amorphous InGaZnO4 (a-InGaZnO4), Zn atom (bonded to 4 O at 1.92 to 2.03 Å), quenched structure 5, no defects by DFT-r2SCAN (remark: such values missed their lab check; a learned potential made the glass) => electric quadrupole interaction constant C_Q(⁶⁷Zn) 14.7 MHz, ηQ 0.83
amorphous In-Zn oxide (In:Zn = 1:3), Zn atom (bonded to 4 O; 3.09 Å from the defect) at interstitial H (charge +1; as a hydroxyl; nearest metals Zn at 2.3 Å, In at 2.7 Å, Zn at 2.7 Å, Zn at 2.8 Å and In at 2.8 Å) by LAK on r2SCAN geometries (remark: such values missed their lab check; a learned potential made the glass) => electric quadrupole interaction constant C_Q(⁶⁷Zn) 26.7 MHz
a-InGaZnO (In:Ga:Zn = 5:1:6), Zn atom (bonded to 3 O and 1 H; to 4 O without the defect; 1.99 Å from the defect) at an O vacancy holding one H (charge +1; as H on metal; the missing O was bonded to 2 In and 2 Zn; nearest metals Zn at 2.0 Å, In at 2.2 Å, Zn at 2.2 Å, In at 2.3 Å and Ga at 3.7 Å) by HSE06 on r2SCAN geometries (remark: such values missed their lab check; a learned potential made the glass; the sign means little, as η is near 1) => electric quadrupole interaction constant C_Q(⁶⁷Zn) -42.7 MHz
a-InGaZnO (In:Ga:Zn = 2:1:1), Zn atom (bonded to 4 O; 3.49 Å from the defect) at an O vacancy (charge +2; the missing O was bonded to 2 Ga and 1 Zn; nearest metals Zn at 2.0 Å, Ga at 2.2 Å, Ga at 2.3 Å, Ga at 2.5 Å and Ga at 3.3 Å) by HSE06 on r2SCAN geometries (remark: such values missed their lab check; a learned potential made the glass) => electric quadrupole interaction constant C_Q(⁶⁷Zn) 5.8 MHz